Simulation summary

formula  symmetry  functional  mean plasma frequency [eV]
cubic silicon diphosphide  -  r2SCAN, from the Fermi surface  2.81
Cu2Te  P63/mmc  r2SCAN, from the Fermi surface  4.52
TaBeSi  No. 194  r2SCAN, from the Fermi surface  5.71
Bi3O4F2  P42/mnm  r2SCAN+rVV10, from the Fermi surface  1.70
KHf2Zr4As3Te6  Cm  r2SCAN, from the Fermi surface  3.09
Ge4S5  P-3m1  PBEsol, from the Fermi surface  2.99
HgBi2  No. 164  r2SCAN+rVV10, from the Fermi surface  4.71
AlB2-type hafnium diboride  -  r2SCAN, from the Fermi surface  4.86